{"compound": "m-ZrO2(-111), clean surface", "system": "reaction Zr(Me2amd)* + H(Me2amd)(g) → Zr(Me2amd)2* + H* (on O) (Me2amd = N,N'-dimethylacetamidinate) at a top Zr atom (originally bonded to 6 O), 1.33 nm² cell", "method": "HSE06-D3(BJ)//r²SCAN+rVV10", "remark": "not checked against measurements; a state may be metastable", "reaction energy ΔE for taking up the ligand [eV]": -0.97}
{"compound": "γ-InSe", "space_group": "R3m, rhombohedral", "system": "Si at the Se position, on the 3a site with 3 In neighbours at a mean 2.65 Å", "method": "DD-RSH-CAM", "ZPL (e⁻ capture at q = 0) [eV]": 0.74, "reorganization energy for electron capture by the q = 0 defect [eV]": 0.19, "⟨ħω⟩ (e⁻ capture, initial q = 0) [meV]": 17, "HR factor S, lower limit (e⁻ capture, charge state 0)": 11.2, "classical electron capture barrier ΔE_b (initial charge 0) [eV]": 0.41, "peak emission energy E_em for electron capture at charge 0 (if radiative) [eV]": 0.55}
{"compound": "(La, Nb) co-doped monoclinic Hf0.5Zr0.5O2 (P21/c) with 12.5% La and 12.5% Nb on the cation sites", "system": "stress-free, one quasi-random Hf12Zr12La4Nb4O64 cell", "method": "HSE", "remark": "not checked against measurements", "one third of the trace of the optical dielectric tensor": 4.49}
{"compound": "Ti(C6H6)2 adsorbed on Si-terminated TiSi(210) (axes b < c < a)", "method": "optB88-vdW//rev-vdW-DF2", "remark": "the same calculation in rev-vdW-DF2 missed its lab check on binding energies", "ΔG_ads (harmonic approximation, 200 °C, 10 Pa) [eV]": 0.16, "ΔG_ads (harmonic approximation, 300 °C, 10 Pa) [eV]": 0.42, "ΔG_ads (harmonic approximation, 400 °C, 10 Pa) [eV]": 0.66}
{"compound": "cyclo[C(CH2CH3)(SiCl)CHCHCHCH] adsorbate on the Si-terminated (111) surface of NiSi2", "method": "rev-vdW-DF2", "remark": "this method missed its lab check", "energy of formation from CH4(g), SiH4(g), HCl(g) and H2(g) [eV]": 5.09}
{"compound": "cubic diamond (C)", "system": "Mg at a substitutional site, in its lowest form at each charge", "method": "DD-r²SCAN", "relaxation volume ΔV_rel of the -1 charge state, Fermi energy at the valence band edge [Å3]": 10.9, "relaxation volume for q = -1, E_F at the CBM [Å3]": 10.0, "change in formation energy per unit tensile biaxial strain in the (001) plane for charge state -1 with the Fermi level at the valence band maximum [meV/%]": -568, "strain sensitivity of the defect formation energy under [110] uniaxial tensile stress, signed minimum over orientations (q = -1, Fermi level at VBM) [meV/%]": -308, "max. dE_f/dε over orientations (uniaxial stress ∥ [110], tensile ε > 0, q = -1, E_F = E_VBM) [meV/%]": -254}
{"compound": "polar orthorhombic (space group No. 29, Pca2_1) Hf0.5Zr0.5O2 containing W on 6.25% of cation sites and compensating cation-site vacancies on 3.12% of cation sites", "system": "stress-free, one quasi-random Zr15Hf14W2O64 cell", "method": "r²SCAN+rVV10", "remark": "not checked against measurements", "one third of the trace of the optical dielectric tensor": 5.00}
{"compound": "the gas-phase dissociation AuMe(NH3) → AuMe + NH3", "method": "r²SCAN-D4//ωB97X-D3(BJ)", "remark": "not checked against measurements", "BDE at 0 K [eV]": 1.27}
{"compound": "bare (010) surface of NiSi (space group Pnma, b < a and b < c)", "system": "surface Ni atom (bonded to 4 Si, and to Se of the adsorbate; 0.2 Å above the adsorbate-free surface's top heavy atom) beside intact adsorbed H2Se, coverage 0.89 per nm²", "method": "RPBE ΔSCF on r²SCAN+rVV10 geometries", "remark": "its lab check passed, but had no case like this; the thin slab distorts; the surface is metastable, as it has a lower form; at best metastable, as a reacted form is lower", "E_B(Ni 2p3/2) − E_B(substrate Ni 2p3/2) [eV]": -0.67}
{"compound": "wurtzite AlN with Ca on 33.3% of the cation sites and Ta on 16.7% of the cation sites", "system": "stress-free, one quasi-random Al24Ca16Ta8N48 cell", "method": "r²SCAN+rVV10", "theoretical density [g/cm³]": 4.556, "effective IR-active phonon frequency for E ⊥ c [cm^-1]": 470, "effective frequency of polar phonons polarized along c [cm^-1]": 450}
{"compound": "otherwise clean 2×1-reconstructed Si(001) under an in-plane strain of +1.5%", "system": "reaction SiH2* → SiH* + H* (decomposition of an adsorbed fragment; the group's H moves to a surface Si atom that is bonded to its site) bridging neighbouring atoms of two dimers in one row (Si and Si), 2.44 nm² cell", "method": "transition-state theory on HSE06-D3(BJ)//r²SCAN+rVV10", "remark": "r2SCAN+rVV10 missed its lab check on barriers; a bare dimer is flat rather than buckled in some state; a state with two lone dangling bonds may have a lower, spin-polarized form; on this stretched face a flat dimer may be lower", "log10 of the rate constant in s⁻¹ at 400 °C": 5.6, "log10 of the rate constant in s⁻¹ at 600 °C": 7.4, "log10 of the rate constant in s⁻¹ at 800 °C": 8.5, "log10 of the rate constant in s⁻¹ at 1000 °C": 9.2}
{"compound": "gaseous NH2", "method": "ωB97M-V//ωB97X-D3(BJ)", "ground-state spin degeneracy 2S+1": 2}
{"compound": "amorphous In-Ga-Zn oxide (In:Ga:Zn = 1:1:4)", "system": "O atom (bonded to 2 Ga and 2 Zn at 1.87 to 2.12 Å), defect-free, quenched sample 2", "method": "r²SCAN", "remark": "such values missed their lab check; a learned potential made the glass", "¹⁷O QCC (C_Q) [MHz]": 2.87, "asymmetry parameter η of the electric field gradient tensor": 0.61}
{"compound": "amorphous-phase InGaZnO4", "system": "H atom (of a hydroxyl; nearest O at 0.976 and 2.19 Å; its O has Ga at 1.95 Å (which has 4 O), Ga at 1.95 Å (5 O)) at interstitial H (charge -1; as a hydroxyl; nearest metals Ga at 2.4 Å, Ga at 2.5 Å, Zn at 2.8 Å, Ga at 2.9 Å and Ga at 3.1 Å)", "method": "HSE06 on r²SCAN geometries", "remark": "such values missed their lab check, which had only other elements; a learned potential made the glass; metals trap two of the electrons, and in HSE06 such forms are almost never as stable as charge +1", "²H quadrupole coupling constant C_Q [MHz]": 0.267, "asymmetry parameter η of the electric field gradient tensor": 0.09}
{"compound": "gaseous Nb(OH)5", "method": "PBE0-D3(BJ)", "shortest Nb-O distance, centre to ligand [Å]": 1.885, "longest Nb–O distance from central atom to ligand [Å]": 1.946, "intrinsic atomic orbital charge on the central Nb [e]": 1.90, "atoms-in-molecules (AIM) charge of the central Nb atom [e]": 2.92}
{"compound": "the gas-phase dissociative ionization e⁻ + WHF2 → WF2⁺ + H + 2 e⁻", "method": "B2GP-PLYP-D3(BJ)//ωB97X-D3(BJ)", "remark": "not checked against measurements; a ground state's spin is unsure", "thermodynamic threshold (T = 0 K) [eV]": 11.00}
{"compound": "amorphous In-Zn oxide (In:Zn = 1:1)", "system": "In atom (bonded to 6 O at 2.12 to 2.41 Å), defect-free, quenched sample 3", "method": "r²SCAN with semicore states", "remark": "such values missed their lab check, which had only other elements; a learned potential made the glass", "¹¹⁵In nuclear quadrupole coupling constant (C_Q) [MHz]": 203}
{"compound": "a single Mo adatom on Ru(0001) with Pb in a quarter of its top layer", "method": "r²SCAN+rVV10", "remark": "this method missed its lab check on metal adatoms; the adatom is metastable, as it's lower once it enters or rearranges the surface; the program warned about an electronic state; the slab's magnetism may be an artefact; the added element's arrangement is assumed", "E_b of the adatom relative to the free atom (negative = bound) [eV]": -4.411}
{"compound": "aqueous cleavage of the Si-Si bond of SiH(OH)-SiH2 in the ring SiH(OH)(SiH2)4 (a cluster model of amorphous silicon) by HF2⁻", "system": "3 further explicit waters, etchant at 1 mol/L, associative path", "method": "ωB97M-V/C-PCM//B3LYP-D4", "remark": "this method missed its lab check", "Gibbs free energy of the product complex relative to the separated reactants at 25 °C [kJ/mol]": -110.1}
{"compound": "indium phosphide (InP)", "system": "Ga at the P position, net spin 0 μB at charge +4 and 1 μB at charge +3, in a metastable form at charge +3", "method": "HSE06 + one-dimensional multiphonon theory", "remark": "it has rearranged away from the named sites; one charge is never the lowest (negative U); such values missed their lab check badly, and real capture can be far faster", "direct multiphonon-emission cross section for valence-band hole capture at 300 K, q = +3 [cm²]": 2.5e-18, "direct multiphonon-emission cross section for valence-band hole capture at 150 K, q = +3 [cm²]": 4.1e-19, "direct multiphonon-emission cross section for valence-band hole capture at 450 K, q = +3 [cm²]": 5.2e-18, "hole trapping coefficient at 300 K via direct multiphonon emission, trap charge state +3 prior to capture [cm³/s]": 3.5e-11, "E_a(σ_p) near 300 K, q = +3 before capture [eV]": 0.05}
{"compound": "Hf0.5Zr0.5O2/SiO2/Si(001)", "system": "Zr atom (bonded to 6 O at 2.01 to 2.48 Å; 4.8 Å into the amorphous Hf0.5Zr0.5O2 from the SiO2/Hf0.5Zr0.5O2 interface nearest the channel's upper face) in a stack", "method": "HSE06 ΔSCF", "remark": "atoms' shifts narrowly missed their lab check; one small model of the interface; a final state kept from drawing electrons into an empty level", "core-level shift (CLS) of Zr 3d from its mean binding energy at interior sites of the amorphous Hf0.5Zr0.5O2 [eV]": 0.20}
{"compound": "[Ru(C2H3O2)2(H2O)4]+ in aqueous media", "system": "octahedral, doublet, ligand bound by 2 carboxyl O; ligand, in any protonation state: acetate", "method": "ωB97M-V/SMD//B3LYP-D4 with no outer waters", "IAO charge on Ru [e]": 1.37, "mean intrinsic atomic orbital charge per acetate ligand [e]": -0.53, "IAO charge per coordinated H2O (avg.) [e]": 0.17, "max q_IAO(H) [e]": 0.450, "atomic spin population of ruthenium": 0.91}
{"compound": "Ge", "system": "As at a substitutional site neighboring P at a substitutional site, at the measured lattice, charge 0, atom: P with 3 Ge at 2.33 to 2.34 Å, part of the defect", "method": "PBEsol ΔSCF on r²SCAN geometries", "remark": "such values missed their lab check, which had only other elements; one k-point can split like atoms by about 0.3 eV; less sure, as charge may have moved towards the hole", "ΔE_B(P 2p) relative to P_Ge (q = +1) [eV]": -1.30}
{"compound": "fluorinated β-Ga2O3 (010) surface with an F coverage of 11.6 nm⁻²", "system": "ligand transfer F* + AlCl(CH3)2 → Cl* + AlF(CH3)2, which hands Cl to a top Ga atom (originally bonded to 3 F and 2 O; already with 2 Cl in place of as many F), 1.37 nm² cell", "method": "transition-state theory on rev-vdW-DF2//r²SCAN+rVV10", "remark": "r2SCAN+rVV10 missed its lab check on barriers; a higher saddle may lie on the way; the products lie above the transition state; the surface is metastable, as it has a lower form", "log10(k/s⁻¹) from the adsorbed state at 150 °C": 2.8, "log10(k/s⁻¹) from the adsorbed state at 250 °C": 4.6, "log10(k/s⁻¹) from the adsorbed state at 350 °C": 5.7}
{"compound": "elementary step CH3CH2C* + * → CH3CHC* + H* on θ-CuAl2(001) with Al termination", "method": "rev-vdW-DF2", "remark": "not checked against measurements", "reaction energy at infinite separation of the adsorbed species [eV]": 0.63}
{"compound": "Ir", "space_group": "Fm-3m, cubic", "system": "mode I cleavage on (111), cut between atomic planes 2.22 Å apart", "method": "r²SCAN", "broken-bond density [per nm²]": 46.9, "longitudinal elastic constant normal to the plane [GPa]": 750}
{"compound": "bare W(110) versus amorphous Si3N4 with 4.3 F and 4.3 NH per nm²", "system": "initial uptake of tetrakis(dimethylamido)hafnium after the inhibitor aniline (100 Pa; a layer with a one-molecule gap in each cell wherever it stays), precursor at 10 Pa", "method": "transition-state theory on rev-vdW-DF2//r²SCAN+rVV10 (no better than guessing on published processes)", "remark": "this method missed its lab check on sticking probabilities; first steps on ideal surfaces, not a film's selectivity; one patch of a glass that a learned potential made; the limits are for a further step that takes 1 s or no time; the slab has a lower form; this approach missed its lab check on selectivity; uptake on W(110) may be too high", "lower limit of log10 of the uptake rate on W(110) over that on fluorinated Si3N4 (150 °C)": 1.5, "lower limit of log10 of the uptake rate on W(110) over that on fluorinated Si3N4 (250 °C)": 3.0, "lower limit of log10 of the uptake rate on W(110) over that on fluorinated Si3N4 (350 °C)": 4.0, "upper limit of log10 of the uptake rate on W(110) over that on fluorinated Si3N4 (150 °C)": 3.1, "upper limit of log10 of the uptake rate on W(110) over that on fluorinated Si3N4 (250 °C)": 4.4, "upper limit of log10 of the uptake rate on W(110) over that on fluorinated Si3N4 (350 °C)": 5.3}
{"compound": "monoclinic HfO2", "system": "W at the Hf position, net spin 1 μB at charge +1 and 2 μB at charge 0", "method": "HSE", "remark": "the host also self-traps holes; such energies were too low in their lab check", "E_em for hole capture at q = 0 (vertical, if radiative) [eV]": 2.51, "vertical valence-band-to-defect transition energy, initial charge +1 [eV]": 4.48}
{"compound": "Pt(111) with adsorbed CH3NN", "method": "r²SCAN+rVV10//rev-vdW-DF2", "remark": "the same calculation in rev-vdW-DF2 missed its lab check", "ΔE_f (vs. CH4(g), NH3(g), H2(g)) [eV]": 2.46}
{"compound": "gas-phase dissociative ionization e⁻ + MoCpCl(CO)2 → MoCl(CO)2⁺ + Cp + 2 e⁻", "method": "ωB97M-V//ωB97X-D3(BJ)", "remark": "not checked against measurements; a ground state's spin is unsure", "thermodynamic threshold (T = 0 K) [eV]": 11.77}
{"compound": "clean beta-phase Si3N4(10-10) substrate after HCl adsorption", "system": "coverage 0.76 per nm², reacted: split into Cl (on Si) and H (on N), 1 Cl-H bond opened", "method": "r²SCAN+rVV10", "remark": "not checked against measurements; other products may be lower", "ΔE_ads, reactive, from the gas phase (exothermic < 0) [eV]": -4.26}
{"compound": "polar Pca2₁ phase of Hf0.5Zr0.5O2 with 6.25 cat.% Y and compensating vacancies on 1.56% of O sites", "system": "clamped to the polar phase's (111) plane at -3% biaxial strain, in its own lowest orientation, one quasi-random Hf15Zr15Y2O63 cell", "method": "LDA", "remark": "not checked against measurements", "computed bandgap (counting any defect levels) [eV]": 3.3}